DFT results

Within PET-MAD-S 1.6 (machine-learned potential), Al₄Ga₃Ba₂Ge (P4̄m2) (+3% biaxial strain in the (001) plane) is found to have an energy relative to the unstrained cell of 11.45 meV/atom and a mean in-plane stress, positive in tension of 2.589 GPa. Within DFT (PBEsol), β-MoB (Cmcm) (-0.8% uniaxial strain along [010]) is found to have an energy relative to the unstrained cell of 0.933 meV/atom and a uniaxial stress, positive in tension of -3.489 GPa.